Computed values

r2SCAN run on Ge-I, complex formed by substitutional B and substitutional S (B_Ge–S_Ge), lowest formation energy configuration for each q finished: relaxation volume in charge state 0 = -17.6 Å^3, lowest (most negative or least positive) strain derivative of the formation energy among defect orientations, (001) biaxial tension, q = 0 = 79 meV/%, maximum dE_f/dε over defect orientations for biaxial tensile strain in the (001) plane, charge state 0 = 115 meV/%, minimum ∂E_form/∂ε over orientations, uniaxial tension along [110] with lateral relaxation, charge state 0 = 3 meV/%, strain derivative of the defect formation energy for uniaxial stress along [110] (tensile strain positive), charge state 0, maximum over defect orientations = 75 meV/%
HSE06 run on α-Al2O3 [R-3c], Ge on Al's site next to N on O's site, in its lowest form at each charge (remark: the pair may not be bound; not checked against measurements) finished: relaxation volume at charge -2, Fermi level at the top of the valence band = 16.4 Å^3, relaxation volume at charge -2, Fermi level at the bottom of the conduction band = -0.1 Å^3, slope of defect formation energy vs. (001) biaxial tensile strain, charge state -2, Fermi level at VBM = -685 meV/%, dE_f/dε for uniaxial stress ∥ [100] (ε > 0 in tension, q = -2, EF = E_VBM, min. over orientations) = -257 meV/%, max ∂E_form/∂ε for [100] uniaxial stress, tension positive, maximum taken over orientations, charge state q = -2, εF = VBM = -224 meV/%
DD-r2SCAN run on 4H-CSi, complex formed by a C interstitial and the F interstitial (C_i–F_i), lowest formation energy configuration for each q (remark: not checked against measurements) finished: relaxation volume at charge -2, Fermi level at the top of the valence band = 18.1 Å^3, relaxation volume at charge -2, Fermi level at the bottom of the conduction band = 17.2 Å^3, slope of defect formation energy vs. (001) biaxial tensile strain, charge state -2, Fermi level at VBM = -506 meV/%, dE_f/dε for uniaxial stress ∥ [100] (ε > 0 in tension, q = -2, EF = E_VBM, min. over orientations) = -274 meV/%, max ∂E_form/∂ε for [100] uniaxial stress, tension positive, maximum taken over orientations, charge state q = -2, εF = VBM = -166 meV/%
r2SCAN run on zinc-blende AsGa [F-43m, No. 216], S atom occupying an As lattice site (S_As), lowest formation energy configuration for each q finished: relaxation volume at charge +1, Fermi level at the top of the valence band = -1.7 Å^3, relaxation volume at charge +1, Fermi level at the bottom of the conduction band = 16.1 Å^3, slope of defect formation energy vs. (001) biaxial tensile strain, charge state +1, Fermi level at VBM = 9 meV/%, slope of defect formation energy vs. tensile strain, uniaxial stress along [110], charge +1, Fermi level at the valence band edge = 4 meV/%
HSE06 run on HfO4Si [I41/amd, No. 141], complex formed by a B atom occupying a Si lattice site and a P atom occupying a Si lattice site (B_Si–P_Si), lowest formation energy configuration for each q (remark: not checked against measurements) finished: relaxation volume at charge +1, Fermi level at the top of the valence band = -7.4 Å^3, relaxation volume at charge +1, Fermi level at the bottom of the conduction band = -3.5 Å^3
HSE06 run on HfO2 [Pca21, No. 29], complex formed by a C atom occupying an O lattice site and a N atom occupying an O lattice site (C_O–N_O), lowest formation energy configuration for each q (remark: not checked against measurements) finished: relaxation volume at charge +3, Fermi level at the top of the valence band = 7.6 Å^3, relaxation volume at charge +3, Fermi level at the bottom of the conduction band = 11.9 Å^3, slope of defect formation energy vs. (001) biaxial tensile strain, charge state +3, Fermi level at VBM = -83 meV/%, slope of defect formation energy vs. tensile strain, uniaxial stress along [100], charge +3, Fermi level at the valence band edge = -89 meV/%
HSE06 run on w-AlN, complex formed by a Ca atom occupying an Al lattice site and a Ca atom occupying an Al lattice site (Ca_Al–Ca_Al), lowest formation energy configuration for each q (remark: not checked against measurements) finished: relaxation volume at charge -1, Fermi level at the top of the valence band = 24.8 Å^3, relaxation volume at charge -1, Fermi level at the bottom of the conduction band = 17.8 Å^3, slope of defect formation energy vs. (001) biaxial tensile strain, charge state -1, Fermi level at VBM = -712 meV/%, dE_f/dε for uniaxial stress ∥ [100] (ε > 0 in tension, q = -1, EF = E_VBM, min. over orientations) = -261 meV/%, max ∂E_form/∂ε for [100] uniaxial stress, tension positive, maximum taken over orientations, charge state q = -1, εF = VBM = -249 meV/%
r2SCAN run on Al3Zr [Pm-3m], interstitial O next to a vacancy of Al (remark: probably only metastable against splitting into two defects) finished: ΔV_rel, 216-site supercell = 5.6 Å^3, d_min(defect–Al) = 1.78 Å, O defect to vacant-site-center distance = 1.59 Å, QTAIM charge of the O defect atom = -1.72 e
PBEsol run on cubic O3Sc2, complex formed by a Mg atom occupying a Sc lattice site and a Sc-site vacancy (Mg_Sc–V_Sc), at the global minimum of its migration energy profile (remark: the pair may not be bound; a rival form or path lies close; not checked against measurements) finished: relaxation volume at charge -4, Fermi level at the top of the valence band = 11.4 Å^3, relaxation volume at charge -4, Fermi level at the bottom of the conduction band = 7.5 Å^3
r2SCAN run on wurtzite GaN [P63mc], Mn on Ga's site next to Zn on Ga's site, in its lowest form at each charge (remark: not checked against measurements) finished: relaxation volume at charge +1, Fermi level at the top of the valence band = 0.2 Å^3, relaxation volume at charge +1, Fermi level at the bottom of the conduction band = 5.9 Å^3, slope of defect formation energy vs. (001) biaxial tensile strain, charge state +1, Fermi level at VBM = -35 meV/%, slope of defect formation energy vs. tensile strain, uniaxial stress along [100], charge +1, Fermi level at the valence band edge = -12 meV/%
HSEsol run on zinc-blende Si0.5Ge0.5, complex formed by a P atom occupying a Si lattice site and a Si-site vacancy (P_Si–V_Si), ordered alloy, lowest-energy configuration for each charge state (remark: the spin is unsure; not checked against measurements) finished: relaxation volume in charge state 0 = -19.3 Å^3, lowest (most negative or least positive) strain derivative of the formation energy among defect orientations, (001) biaxial tension, q = 0 = 49 meV/%, maximum dE_f/dε over defect orientations for biaxial tensile strain in the (001) plane, charge state 0 = 259 meV/%, minimum ∂E_form/∂ε over orientations, uniaxial tension along [110] with lateral relaxation, charge state 0 = -11 meV/%, strain derivative of the defect formation energy for uniaxial stress along [110] (tensile strain positive), charge state 0, maximum over defect orientations = 189 meV/%
r2SCAN run on zircon-type O4SiZr, Ga interstitial (Ga_i), at the global minimum of its migration energy profile (remark: not checked against measurements) finished: relaxation volume at charge +3, Fermi level at the top of the valence band = 11.4 Å^3, relaxation volume at charge +3, Fermi level at the bottom of the conduction band = 24.6 Å^3
DD-r2SCAN run on ordered Hf0.5Zr0.5O2 [Pc, No. 7], complex formed by a La atom occupying a Zr lattice site and a Ta atom occupying a Hf lattice site (La_Zr–Ta_Hf), ordered alloy, lowest-energy configuration for each charge state (remark: not checked against measurements) finished: relaxation volume at charge -1, Fermi level at the top of the valence band = 12.4 Å^3, relaxation volume at charge -1, Fermi level at the bottom of the conduction band = 10.2 Å^3
r2SCAN run on cubic AsB [F-43m, No. 216], Sn atom occupying a B lattice site (Sn_B), lowest formation energy configuration for each q (remark: not checked against measurements) finished: relaxation volume at charge +1, Fermi level at the top of the valence band = 25.1 Å^3, relaxation volume at charge +1, Fermi level at the bottom of the conduction band = 24.0 Å^3, slope of defect formation energy vs. (001) biaxial tensile strain, charge state +1, Fermi level at VBM = -339 meV/%, slope of defect formation energy vs. tensile strain, uniaxial stress along [110], charge +1, Fermi level at the valence band edge = -167 meV/%
HSE06 run on BN [F-43m, No. 216], complex formed by a S atom occupying a N lattice site and a Si atom occupying a B lattice site (S_N–Si_B), lowest formation energy configuration for each q (remark: the pair may not be bound; not checked against measurements) finished: relaxation volume at charge +2, Fermi level at the top of the valence band = 16.6 Å^3, relaxation volume at charge +2, Fermi level at the bottom of the conduction band = 17.7 Å^3, slope of defect formation energy vs. (001) biaxial tensile strain, charge state +2, Fermi level at VBM = -653 meV/%, dE_f/dε for uniaxial stress ∥ [110] (ε > 0 in tension, q = +2, EF = E_VBM, min. over orientations) = -345 meV/%, max ∂E_form/∂ε for [110] uniaxial stress, tension positive, maximum taken over orientations, charge state q = +2, εF = VBM = -314 meV/%
r2SCAN run on MoN [Pnma, No. 62], interstitial P (P_i) diffusion, at the highest saddle for diffusion within (100) from the kick-out minimum (P in the N site), P with 1 N nearest neighbours, displaced N host atoms (remark: rough, from a coarse k-mesh) finished: Ω_rel = 18.3 Å^3
r2SCAN run on tetragonal GeO2, Fe atom occupying a Ge lattice site (Fe_Ge), lowest formation energy configuration for each q (remark: not checked against measurements) finished: relaxation volume at charge +1, Fermi level at the top of the valence band = -0.5 Å^3, relaxation volume at charge +1, Fermi level at the bottom of the conduction band = 7.7 Å^3
DD-r2SCAN run on periclase (MgO), complex formed by a Sc atom occupying a Mg lattice site and an O-site vacancy (Sc_Mg–V_O), lowest formation energy configuration for each q (remark: not checked against measurements) finished: relaxation volume in charge state 0 = 7.7 Å^3
DD-r2SCAN run on rutile O2Sn [P42/mnm, No. 136], complex formed by an Al atom occupying a Sn lattice site and a Ta atom occupying a Sn lattice site (Al_Sn–Ta_Sn), lowest formation energy configuration for each q (remark: not checked against measurements) finished: relaxation volume at charge +1, Fermi level at the top of the valence band = -8.2 Å^3, relaxation volume at charge +1, Fermi level at the bottom of the conduction band = 0.5 Å^3
r2SCAN run on W [Pm-3n], interstitial He, another low site, He next to 4 W, 1.61 Å from the nearest ideal W site (remark: rough, from a coarse k-mesh) finished: Ω_rel = 5.6 Å^3
HSE06 run on cubic SZn, Sn atom occupying a Zn lattice site (Sn_Zn), lowest formation energy configuration for each q (remark: not checked against measurements) finished: relaxation volume in charge state 0 = 22.2 Å^3, slope of the defect formation energy versus biaxial strain in the (001) plane (tensile positive) for charge state 0 = -86 meV/%, dE_f/dε (uniaxial stress ∥ [110], tensile ε > 0, q = 0) = -44 meV/%
r2SCAN run on β-Ga2O3, complex formed by a N atom occupying an O lattice site and a Zn atom occupying a Ga lattice site (N_O–Zn_Ga), lowest formation energy configuration for each q (remark: the pair may not be bound; not checked against measurements) finished: relaxation volume at charge -1, Fermi level at the top of the valence band = 5.8 Å^3, relaxation volume at charge -1, Fermi level at the bottom of the conduction band = -1.4 Å^3
DD-r2SCAN run on diamond cubic Si [Fd-3m, No. 227], complex formed by substitutional In and the Fe interstitial (In_Si–Fe_i), lowest formation energy configuration for each q finished: relaxation volume in charge state 0 = 15.4 Å^3, lowest (most negative or least positive) strain derivative of the formation energy among defect orientations, (001) biaxial tension, q = 0 = -130 meV/%, maximum dE_f/dε over defect orientations for biaxial tensile strain in the (001) plane, charge state 0 = -100 meV/%, minimum ∂E_form/∂ε over orientations, uniaxial tension along [110] with lateral relaxation, charge state 0 = -61 meV/%, strain derivative of the defect formation energy for uniaxial stress along [110] (tensile strain positive), charge state 0, maximum over defect orientations = -33 meV/%
PBEsol run on bromellite (BeO), Zn interstitial (Zn_i), at the global minimum of its migration energy profile (remark: a rival form or path lies close; not checked against measurements) finished: relaxation volume in charge state 0 = 20.8 Å^3
r2SCAN run on B3 AlAs, complex formed by a La atom occupying an Al lattice site and an Al-site vacancy (La_Al–V_Al), at the global minimum of its migration energy profile (remark: not checked against measurements) finished: relaxation volume at charge -3, Fermi level at the top of the valence band = 11.6 Å^3, relaxation volume at charge -3, Fermi level at the bottom of the conduction band = 21.0 Å^3
HSE06 run on rhombohedral LaAlO3 [R-3c], Mg on Al's site next to interstitial H, in its lowest form at each charge (remark: rough, as the host's stress is far from linear; not checked against measurements) finished: relaxation volume at charge -2, Fermi level at the top of the valence band = 15.4 Å^3, relaxation volume at charge -2, Fermi level at the bottom of the conduction band = 18.3 Å^3, slope of defect formation energy vs. (001) biaxial tensile strain, charge state -2, Fermi level at VBM = -265 meV/%, dE_f/dε for uniaxial stress ∥ [100] (ε > 0 in tension, q = -2, EF = E_VBM, min. over orientations) = -248 meV/%, max ∂E_form/∂ε for [100] uniaxial stress, tension positive, maximum taken over orientations, charge state q = -2, εF = VBM = 48 meV/%
HSE06 run on bixbyite In2O3 [Ia-3, No. 206], complex formed by a Mg atom occupying an In lattice site and a Mg atom occupying an In lattice site (Mg_In–Mg_In), lowest formation energy configuration for each q (remark: the pair may not be bound; not checked against measurements) finished: relaxation volume at charge -2, Fermi level at the top of the valence band = -6.2 Å^3, relaxation volume at charge -2, Fermi level at the bottom of the conduction band = -18.1 Å^3, min. slope of formation energy vs. (001) biaxial tensile strain across orientational variants of the defect, q = -2, EF = VBM = 65 meV/%, maximum dE_f/dε over defect orientations for biaxial tensile strain in the (001) plane, q = -2, EF at the VBM = 70 meV/%, dE_f/dε for uniaxial stress ∥ [110] (ε > 0 in tension, q = -2, EF = E_VBM, min. over orientations) = 17 meV/%, max ∂E_form/∂ε for [110] uniaxial stress, tension positive, maximum taken over orientations, charge state q = -2, εF = VBM = 29 meV/%
DD-r2SCAN run on diamond (C), complex formed by substitutional B and substitutional Ge (B_C–Ge_C), lowest formation energy configuration for each q finished: relaxation volume in charge state 0 = 12.2 Å^3, slope of the defect formation energy versus biaxial strain in the (001) plane (tensile positive) for charge state 0 = -636 meV/%, minimum ∂E_form/∂ε over orientations, uniaxial tension along [110] with lateral relaxation, charge state 0 = -355 meV/%, strain derivative of the defect formation energy for uniaxial stress along [110] (tensile strain positive), charge state 0, maximum over defect orientations = -274 meV/%
DD-r2SCAN run on 3C-GaP, Re atom occupying a Ga lattice site (Re_Ga), lowest formation energy configuration for each q (remark: not checked against measurements) finished: relaxation volume in charge state 0 = -1.5 Å^3, slope of the defect formation energy versus biaxial strain in the (001) plane (tensile positive) for charge state 0 = 10 meV/%, dE_f/dε (uniaxial stress ∥ [110], tensile ε > 0, q = 0) = 5 meV/%
HSE06 run on hexagonal La2O3 [P-3m1, No. 164], complex formed by a Ca atom occupying a La lattice site and a La-site vacancy (Ca_La–V_La), at the global minimum of its migration energy profile (remark: the pair may not be bound; a rival form or path lies close; not checked against measurements) finished: relaxation volume at charge -4, Fermi level at the top of the valence band = 10.6 Å^3, relaxation volume at charge -4, Fermi level at the bottom of the conduction band = 7.3 Å^3
r2SCAN run on beta-N4Si3 [P63/m, No. 176], complex formed by an Al atom occupying a Si lattice site and a C atom occupying a Si lattice site (Al_Si–C_Si), lowest formation energy configuration for each q (remark: not checked against measurements) finished: relaxation volume in charge state 0 = -0.2 Å^3
DD-r2SCAN run on alpha-quartz O2Si, complex formed by a F atom occupying an O lattice site and a Sn atom occupying a Si lattice site (F_O–Sn_Si), lowest formation energy configuration for each q (remark: not checked against measurements) finished: relaxation volume in charge state 0 = 31.9 Å^3